| Crystal | Space group | Case | Theory | Remark | Result |
|---|---|---|---|---|---|
| tetragonal NiPt4 | I4/m | - | r2SCAN meta-GGA | - | total magnetic moment per atom 0.50 μB/atom |
| α-La2WO6 | - | Zr_La, site 2a at 0 0.04 0 | r2SCAN with HSE06 band edges | further charges may be stable | charge-state transition level (1+/0) referenced to the VBM 3.43 eV; charge-state transition level (1+/0) under the CBM 0.91 eV |